{"compound": "monoclinic Ti2CoCu", "space_group": "P2_1/m", "system": "(010) surface plane, 7.5 Å thick", "method": "PBEsol", "density of states within about 0.2 eV of the Fermi level [states/eV per atom]": 1.018}